Calculated properties

* monoclinic HfO2 [P21/c], W-vacancy pair (W_Hf–Vac_Hf), μ_tot(q = -2) = 0 μB, μ_tot(q = -3) = 1 μB: DD-r²SCAN (remark: such values missed their lab check) relaxation energy (charge -2, from the geometry of charge -3) 1.03 eV, Huang Rhys factor (charge -2, from the geometry of charge -3) 21, effective phonon energy (charge -2, along the -2/-3 configuration coordinate) 42 meV, relaxation energy (charge -3, from the geometry of charge -2) 0.99 eV, Huang Rhys factor (charge -3, from the geometry of charge -2) 21, effective phonon energy (charge -3, along the -2/-3 configuration coordinate) 42 meV